At the HSE06 hybrid DFT level, interstitial H near SiO2 on polar GaN faces (in the GaN layer, 5.0 Å from its Ga-polar (0001) boundary with SiO2 (interface 1), +1 state bonded to 1 N, -1 state to 3 Ga) (remark: one site in one model; one charge is only metastable; this method missed its lab check; includes rebonding) shows a defect transition level above the valence band of GaN for charge 0 → +1, without lattice relaxation after the transition of -0.03 eV, a reorganisation energy released in charge state +1 after vertical charge transition from 0 of 3.83 eV and a ΔQ (+1/0) of 8.2 amu^½ Å.